Simulation summary

crystal & symmetry & system & method & remark & result \\
\hline
GaN(0001) with a full mixed monolayer on the first-layer Ga atoms (75% NH2, 25% NH3) & - & band of the rock of NH3 bonded to Ga (mixed with the rock of NH2 bonded to Ga; wag of NH2 bonded to Ga; the lower in wavenumber of 2 such; 5 modes per cell), 1.0 nm² cell & PBEsol & not checked against measurements; the slab has an unscreened polarization field; rough, from few k-points & total in-plane IR intensity per cell (both components added) 1100 km/mol \\
the Σ57 (871)[-111] symmetric tilt grain boundary in fcc Ir & - & - & r2SCAN & not checked against measurements & W_sep (work of separation) 4.72 J/m^2 \\
a shorted capacitor of tetragonal (P4mm) PbZr0.5Ti0.5O3 (001) between SrO-ended SrMoO3(001) electrodes & - & 17 cation planes thick, ending in (Zr,Ti)O2, ordered alloy, cubic perovskite SrMoO3 strained to fit the film, abrupt single-domain model & r2SCAN+rVV10 & the same calculation in HSE06 missed its lab check; carriers spilled into the film in r2SCAN+rVV10, so barriers and fields reflect a pinned band edge, not the interface & electron barrier height for polarization directed away from the interface 1.33 eV; Φn (P pointing toward the interface) -0.52 eV; hole barrier height for polarization directed away from the interface 1.51 eV; Φp (P pointing toward the interface) 3.36 eV \\
reaction of HCl with Al(OH)2(H2O)–NHAl(OH)2(H2O) (model compound for AlN) that cleaves the Al–N linkage in aqueous solution & - & 3 further explicit waters, etchant at 1 mol/L, its parts already together, a path on which the metal first binds the new group & PBE0-D3(BJ)/SMD//B3LYP-D4 & this method missed its lab check; includes the metal's uptake of water; the metal may hold too few waters; forms with a further bridge, which can be much lower, were left out & Gibbs free energy of association of the separated reactants into the reactant complex at 25 °C -32.8 kJ mol⁻¹; activation free energy from the separated reactants to the first transition state (Al–Cl bond formation) at 25 °C -11.5 kJ mol⁻¹; Gibbs free energy change from the separated reactants to the bond-intact intermediate bearing a new non-water ligand on the metal center at 25 °C -17.2 kJ mol⁻¹; Gibbs free energy of TS2 (Al–N bond cleavage) relative to the separated reactants at 25 °C 18.5 kJ mol⁻¹; G_rel of the product complex (25 °C, reference: infinitely separated reactants) -64.4 kJ mol⁻¹ \\
reaction CoClBr(g) + e⁻ → CoCl⁺(g) + Br⁻(g) + e⁻ & - & - & r2SCAN-D4//ωB97X-D3(BJ) & not checked against measurements & thermochemical threshold Eth(0 K) 9.17 eV \\
free-standing wurtzite (P6_3mc) AlN(0001) slab with 6 cation layers & - & 2×2 cell, with 3 × (OH⁻ added on the positive face and H⁺ added on the negative face) per 33 Å² cell & one-shot HSE06 on r2SCAN+rVV10 orbitals and geometries & not checked against measurements & surface energy γ (mean of both faces, relative to the crystal and free H2O at 0 K) -0.04 J/m^2; energy above the bulk hexagonal wurtzite phase (P63mc) plus free H2O at 0 K -6.5 meV per cation \\
L12 LuAl3 & - & - & RPBE & not checked against measurements & ρ₀λ product (constant mean free path approximation) 12.5 ×10⁻¹⁶ Ω m² \\
bare RuAl(110) & - & surface Ru atom (bonded to 6 Al and 4 Ru, and to 2 C and Ni of the adsorbate; 0.2 Å above the adsorbate-free surface's top heavy atom; one of 2 alike) beside intact adsorbed NiCp2, coverage 1.00 per nm² & r2SCAN ΔSCF on r2SCAN+rVV10 geometries & its lab check passed, but had no case like this; partly dissociated, with a bond stretched by over 18% & EB(Ru 3d5/2) − EB(substrate Ru 3d5/2) 0.39 eV; initial-state contribution to the Ru 3d5/2 core-level shift relative to the substrate peak 0.47 eV; core-hole screening contribution to the Ru 3d5/2 BE shift relative to the substrate signal -0.08 eV \\
interstitial B at the coincidence interface of Al-terminated θ-CuAl2(001) with TiN(001) & - & one solute atom per 0.72 nm², matched at 1:4 surface cells, rotated by 0°, TiN strained by 0.3% and 0.3% & r2SCAN & this method missed its lab check; an idealized interface, with no sites tried inside the TiN & Rice-Wang ΔW_sep per solute, solute retained on the cleaved CuAl2 surface (< 0 embrittling) 0.35 eV; solute effect on work of separation, ΔW_sep per unit area, solute on the CuAl2 cleavage surface 0.08 J/m^2 \\
ligand-exchange intermediate for IrCl(CO)3(g) + AlH(CH3)2(g) → IrH(CO)3(g) + Al(CH3)2Cl(g) & - & singlet, with both the old and the new bonds, off the path & PBE0-D3(BJ)//ωB97X-D3(BJ) & not checked against measurements & H − H(separated reactants) at 298 K -175.2 kJ mol⁻¹ \\
amorphous MoO3 with 4.1 OH per nm² (a model of molybdenum's native oxide) & - & reaction O-H* + RuO4 → O* and (RuO4·H)*, 1.46 nm² cell, gas at 10 Pa & transition-state theory on HSE06-D3(BJ)//r2SCAN+rVV10 & r2SCAN+rVV10 missed its lab check on sticking probabilities; a lower path may exist; one patch of a glass that a learned potential made; the product can fall back, so it assumes a further step that takes 1 s; with estimated vibrations & common logarithm of the net per-site reaction rate in s⁻¹ at 150 °C, competition from other reactions ignored -19.2; common logarithm of the net per-site reaction rate in s⁻¹ at 250 °C, competition from other reactions ignored -17.7; common logarithm of the net per-site reaction rate in s⁻¹ at 350 °C, competition from other reactions ignored -16.7; common logarithm of the net per-site reaction rate in s⁻¹ at 450 °C, competition from other reactions ignored -16.0 \\
glassy Zr2Al2O7 & - & reaction Zr-O + H2O → Zr-OH + H-O of one molecule with one Zr-O bond, lowest found in a search over such bonds & PBE0-D3(BJ) on r2SCAN+rVV10 geometries & the same calculation in r2SCAN+rVV10 missed its lab check on reaction energies; a learned potential made the glass; the search is unsure in glasses with a metal & reaction energy relative to the gas-phase molecule and the pristine glass (negative = exothermic) -0.87 eV \\
the aqueous oxidation of the Ge-H bond of GeH3-H by H2O2 & - & 3 further explicit waters, etchant at 1 mol/L, one-step oxidation & PBE0-D3(BJ)/SMD//B3LYP-D4 & this method missed its lab check; B3LYP-D4 and ωB97M-V disagree, so the saddle may be misplaced; ωB97M-V's barriers for Ge and SiGe are far above those from measured etch rates & free energy of activation ΔG_act (25 °C, max. rise from reactants or any prior minimum) 132.0 kJ mol⁻¹; decadic logarithm of the Eyring–Polanyi rate per bond in s⁻¹ at 25 °C with etchant at 1 mol dm⁻³ -10.3 \\
α-Al2O3 & - & N–Cu defect pair (N_O–Cu_i), in its lowest form at each charge & HSE06 & the supercell may bias an open shell's anisotropy; not checked against measurements & change in formation energy per unit tensile biaxial strain in the (001) plane for charge state +1 with the Fermi level at the valence band maximum -72 meV/%; strain sensitivity of the defect formation energy under [100] uniaxial tensile stress, signed minimum over orientations (q = +1, Fermi level at VBM) -46 meV/%; max. dE_f/dε over orientations (uniaxial stress ∥ [100], tensile ε > 0, q = +1, EF = E_VBM) 1 meV/% \\
clean Ge-terminated Si(001)-(2×1) & - & reaction Bi (second layer) + Ge (top layer) → Bi (top layer) + Ge (second layer) (direct exchange between the top two layers; the two bonded atoms swap places directly, with no adatom or vacancy to help), 2.36 nm² cell & RPBE//r2SCAN+rVV10 & not checked against measurements & E_act 0.56 eV; reverse activation energy 1.58 eV \\
GaP & - & vacancy on the Ga sublattice (V_Ga), charge 0, spin 3/2, about Td symmetry, nucleus: Ga with 4 P at 2.36 Å, 4.58 Å from the atom with the most spin, mean of 12 alike & DD-PBE0 on HSE06 geometries & - & Voronoi atomic spin population ρ -0.001 electrons \\
the gas-phase dissociation TiCpCl⁺ → TiCp + Cl⁺ & - & - & ωB97M-V//ωB97X-D3(BJ) & not checked against measurements; a ground state's spin is unsure & 0 K dissociation energy 11.72 eV \\
MoSi2 & I4/mmm & Pd on Si's site & r2SCAN + defect scattering theory & not checked against measurements; only the initial slope, as a whole at.% may add far less; may not be converged with the cell's size & Δρ0,avg/c in the dilute limit 211 μΩ cm per at.%; specific residual resistivity along the a axis (dilute limit) 240 μΩ cm per at.%; Δρ0,c per at.% in the dilute limit 152 μΩ cm per at.% \\
LaLuO3 perovskite & - & (001) film at +1% biaxial strain, space group P21/m & HSE06 on r2SCAN+rVV10 geometries & not checked against measurements; 4f levels left out & theoretical energy gap 6.59 eV \\
Rh(acac)(cod) adsorbed on Rh(111) precovered with 0.6 acac per nm² & - & 1.57 nm² cell, acac: acetylacetonate, cod: 1,5-cyclooctadiene & rev-vdW-DF2 & - & shortest bond from adsorbate Rh to surface Rh 2.99 angstrom; nearest surface Rh distance from adsorbate C 2.15 angstrom; nearest surface Rh distance from adsorbate O 2.10 angstrom; length of the longest C-C bond within the adsorbed species 1.54 angstrom; longest intra-adsorbate Rh-O bond length 2.12 angstrom; longest intra-adsorbate C-O bond length 1.39 angstrom \\
dissociation of adsorbed BF into B* and F* on Mo(110) at a B precoverage of 23.2 nm⁻² & - & 1.12 nm² cell & harmonic transition-state theory on optB88-vdW//rev-vdW-DF2 & the same calculation in rev-vdW-DF2 missed its lab check on clean surfaces' barriers; the barrier may be too high, as the path starts above the reactants' lowest state & log10 k_fwd (s⁻¹) at 200 °C -1.9; log10 k_fwd (s⁻¹) at 300 °C 0.6; log10 k_fwd (s⁻¹) at 400 °C 2.4; log10 of the backward rate constant in site⁻¹ s⁻¹ at 300 °C and unit coverages 1.0 \\
a bilayer of GaSe-type In2SSe (S-In-In-Se from the bottom) on InSe with its upper layer shifted 5/12 of the cell's long diagonal from AbbA AbbA stacking & - & sites lettered from the bottom, anions in capitals, strained to a common lattice, AbbA BccB is at 1/3 & r2SCAN+rVV10 & not checked against measurements & energy referenced to the AbbA BccB configuration 11.59 meV per unit cell; interlayer separation measured between the facing planes of atoms 3.130 angstrom; dipole potential step (upper vacuum relative to lower vacuum) 147.3 mV \\
amorphous indium-gallium oxide (3:1 In:Ga) & - & 8 non-hydroxyl O atoms (those within 4 Å of the defect) at interstitial H (charge +1; as a hydroxyl; nearest metals In at 2.5 Å, In at 2.7 Å, In at 2.7 Å, In at 2.9 Å and In at 3.2 Å) & r2SCAN & not checked against measurements; a learned potential made the glass; without the cell's charged background, about 0.2 eV higher per unit of positive charge & mean O 1s ΔBE (initial state, same atoms, defective minus defect-free) 0.09 eV \\
gaseous Cu(C2H4) & - & name: (ethylene)copper & r2SCAN-D4//ωB97X-D3(BJ) & not checked against measurements & vertical IE 6.68 eV; AIE 6.08 eV; EA_v 0.50 eV; AEA (anion consists of loosely bound fragments) 0.91 eV; negative-ion vertical detachment energy (ion made up of loosely held fragments) 1.34 eV \\